Calculated properties

With harmonic transition-state theory on RPBE//rev-vdW-DF2, we obtain for the reaction Hf(MeCp)(NH2)* → Hf(MeCp)(NH)* + H* on Hf/N-terminated HfN(100) (remark: the program warned about an electronic state; the barrier may be too low, as DFT didn't follow the whole path) a log10 of the forward rate constant in s⁻¹ at 200 °C of 5.2, a log10 of the forward rate constant in s⁻¹ at 300 °C of 6.5, a log10 of the forward rate constant in s⁻¹ at 400 °C of 7.4 and a log10 k_b (s⁻¹ per site, unit coverages) at 300 °C of 2.8.
With harmonic transition-state theory on r2SCAN+rVV10//rev-vdW-DF2, we obtain for *CH3NC(CH3)NCH2 → *CH3NC(CH3)NCH + *H over Ir(111) (remark: the same calculation in rev-vdW-DF2 missed its lab check on barriers) a log10 of the forward rate constant in s⁻¹ at 200 °C of 5.8, a log10 of the forward rate constant in s⁻¹ at 300 °C of 7.0, a log10 of the forward rate constant in s⁻¹ at 400 °C of 7.9, a log10 k_b (s⁻¹ per site, unit coverages) at 300 °C of 6.1 and a log10 of the fraction of gas-phase collisions with the surface that lead to reaction at 300 °C of 0.0.
Calculations on the reaction cod* + O* → cyclo[CH2CH2CHCHCH2CHCHCH]* + OH* on Rh(111) (cod: 1,5-cyclooctadiene) with harmonic transition-state theory on r2SCAN+rVV10//rev-vdW-DF2 (remark: the same calculation in rev-vdW-DF2 missed its lab check on barriers; the slab's lower magnetic state isn't used) yield a log10 k_fwd (s⁻¹ per site, unit coverages) at 200 °C of 2.9, a log10 k_fwd (s⁻¹ per site, unit coverages) at 300 °C of 4.7, a log10 k_fwd (s⁻¹ per site, unit coverages) at 400 °C of 6.0 and a log10 k_b (s⁻¹ per site, unit coverages) at 300 °C of 0.6.
With harmonic transition-state theory on RPBE//rev-vdW-DF2, we obtain for the reaction H2* + Cl* → HCl* + H* on Si-terminated ZrSi2(021) (axes c < a < b) a log10 k_fwd (s⁻¹ per site, unit coverages) at 200 °C of 0.3, a log10 k_fwd (s⁻¹ per site, unit coverages) at 300 °C of 2.6, a log10 k_fwd (s⁻¹ per site, unit coverages) at 400 °C of 4.2 and a log10 k_b (s⁻¹ per site, unit coverages) at 300 °C of 9.7.
Calculations on the reaction Ni(acac)2* + H* → Ni(acac)* + Hacac* on Si-terminated NiSi2(111) (Hacac: acetylacetone (enol), acac: acetylacetonate) with harmonic transition-state theory on rev-vdW-DF2 (remark: this method missed its lab check on barriers; the path may rise further; only an estimate, as no saddle converged) yield a log10 k_fwd (s⁻¹ per site, unit coverages) at 200 °C of 1.3, a log10 k_fwd (s⁻¹ per site, unit coverages) at 300 °C of 2.9, a log10 k_fwd (s⁻¹ per site, unit coverages) at 400 °C of 4.0 and a log10 k_b (s⁻¹ per site, unit coverages) at 300 °C of -7.7.
Calculations on the surface dissociation step CH3CHCH2* + * → CH3CCH2* + H* on Al/Rh-terminated RhAl(110) with harmonic transition-state theory on RPBE//rev-vdW-DF2 yield a log10 of the forward rate constant in s⁻¹ at 200 °C of 3.6, a log10 of the forward rate constant in s⁻¹ at 300 °C of 5.2, a log10 of the forward rate constant in s⁻¹ at 400 °C of 6.3, a log10 k_b (s⁻¹ per site, unit coverages) at 300 °C of 8.9 and a log10 of the fraction of gas-phase collisions with the surface that lead to reaction at 300 °C of -10.7.
With harmonic transition-state theory on optB88-vdW//rev-vdW-DF2, we obtain for the reaction Al(CH2CHCH2)(CH3)2* → Al(CH3)2* + CH2CHCH2* on Al/Ir-terminated IrAl(110) (remark: the same calculation in rev-vdW-DF2 missed its lab check on barriers) a log10 of the forward rate constant in s⁻¹ at 200 °C of 8.3, a log10 of the forward rate constant in s⁻¹ at 300 °C of 9.2, a log10 of the forward rate constant in s⁻¹ at 400 °C of 9.8, a log10 k_b (s⁻¹ per site, unit coverages) at 300 °C of 5.9 and a log10 of the fraction of gas-phase collisions with the surface that lead to reaction at 300 °C of 0.0.
With harmonic transition-state theory on r2SCAN+rVV10//rev-vdW-DF2, we obtain for Al–Me-amd bond scission in Al(Me-amd)Cl2* to AlCl2* + Me-amd* on the Al/Sc-terminated Al3Sc(111) slab (Me-amd: N,N'-dimethylacetamidinate) (remark: the same calculation in rev-vdW-DF2 missed its lab check on barriers; a pose with a barely broken bond is lower) a log10 of the forward rate constant in s⁻¹ at 200 °C of 7.8, a log10 of the forward rate constant in s⁻¹ at 300 °C of 8.6 and a log10 of the forward rate constant in s⁻¹ at 400 °C of 9.1.
With harmonic transition-state theory on r2SCAN+rVV10//rev-vdW-DF2, we obtain for the reaction C2* → 2 C* on Cu(111) (remark: the same calculation in rev-vdW-DF2 missed its lab check on barriers; only an estimate, as no saddle converged) a log10 of the forward rate constant in s⁻¹ at 200 °C of -20.9, a log10 of the forward rate constant in s⁻¹ at 300 °C of -15.0 and a log10 of the forward rate constant in s⁻¹ at 400 °C of -10.8.
With harmonic transition-state theory on rev-vdW-DF2, we obtain for the SiH2Cl2* → SiH2Cl* + Cl* step on the Si-terminated PtSi(011) slab (axes b < a < c) (remark: this method missed its lab check on barriers) a log10 of the forward rate constant in s⁻¹ at 200 °C of 7.9, a log10 of the forward rate constant in s⁻¹ at 300 °C of 8.7, a log10 of the forward rate constant in s⁻¹ at 400 °C of 9.2, a log10 k_b (s⁻¹ per site, unit coverages) at 300 °C of -2.6 and a log10 of the fraction of gas-phase collisions with the surface that lead to reaction at 300 °C of -4.2.
Calculations on *CH2CHCCH → *CHCHCCH + *H over Ru(10-15) with harmonic transition-state theory on optB88-vdW//rev-vdW-DF2 (remark: the same calculation in rev-vdW-DF2 missed its lab check on barriers) yield a log10 of the forward rate constant in s⁻¹ at 200 °C of 8.3, a log10 of the forward rate constant in s⁻¹ at 300 °C of 9.1, a log10 of the forward rate constant in s⁻¹ at 400 °C of 9.7, a log10 k_b (s⁻¹ per site, unit coverages) at 300 °C of 7.1 and a log10 of the fraction of gas-phase collisions with the surface that lead to reaction at 300 °C of 0.0.
With harmonic transition-state theory on rev-vdW-DF2, we obtain for the HfSi(210) surface reaction SiBrI* → SiBr* + I* (Si-terminated slab, cell edges b < c < a) (remark: this method missed its lab check on barriers) a log10 of the forward rate constant in s⁻¹ at 200 °C of 11.2, a log10 of the forward rate constant in s⁻¹ at 300 °C of 11.4, a log10 of the forward rate constant in s⁻¹ at 400 °C of 11.6 and a log10 k_b (s⁻¹ per site, unit coverages) at 300 °C of 10.7.